| Crystal | Case | Theory | Remark | Aluminum 2p3/2 ionisation energy referred to the adsorbate-free surface's vacuum level after calibration against a single measured line [eV] |
|---|---|---|---|---|
| Al2O3 (amorphous, 7.2 surface OH per nm²) | surface Al atom (bonded to 5 O, and to O of the adsorbate; 1.9 Å below the adsorbate-free surface's top heavy atom) beside intact adsorbed acetone, surface coverage 0.90 nm⁻² | PBEsol ΔSCF on r2SCAN+rVV10 geometries | one small patch, and a learned potential made the glass; the surface is metastable, as it has a lower form; its calibration, in a metal, may not carry over | 79.59 |